Q: What does r²SCAN+rVV10 give for monoclinic Se₄SnTe [#10]?
A: The N(EF) including spin-orbit coupling is 0.04 per eV per atom.

Task: estimate the DFT (r2SCAN) result for the (001) monoclinic CaGeO₈P₂ surface [#12] (top layer a half-occupied layer of Ca, then O).
Answer: empty surface state depth below EC 0.60 eV and direction-averaged surface stress (tensile positive) -0.4 N/m

Q: What does r²SCAN+rVV10 give for the (100) surface of CsOH·3H2O [P21/c] (ending in 2 H over 2 O, from the bulk band edges)?
A: The CBM depth below vacuum is 1.22 eV.

Task: estimate the DFT (r2SCAN) result for the (10-11) surface of BiInO2 [P63/mmc] (ending in half a plane of In over O).
Answer: direction-averaged surface stress (tensile positive) 1.2 N/m

Task: estimate the hybrid DFT (HSE06) result for Feᵢ diffusion in hexagonal La₂O₃ (q = +3, unpaired electrons: 5) (remark: The lowest form's or the saddle's largest moves, in the smaller cell and then in HSE06, add up to over 0.8 Å, so HSE06's value is less sure).
Answer: Em in the (0 0 1) plane 1.01 eV

Q: What does DFT (r2SCAN) give for the (100) cubic F₃Mg₃N surface [#221] (top layer MgF₂, then Mg₂NF, from the bulk band edges)?
A: The CBM depth below vacuum is 0.05 eV.

Q: What does DFT (r2SCAN) give for the (01-12) surface of Sc4N3 [R-3m] (ending in half a plane of Sc over half a plane of N, half a plane of Sc and N)?
A: The work function Φ is 2.90 eV.

Q: What does DFT (r2SCAN) give for the (010) surface of BaAl4O7 [Pmn21] (ending in 2 O over BaAl2)?
A: The surface energy σ is 1.45 J/m^2.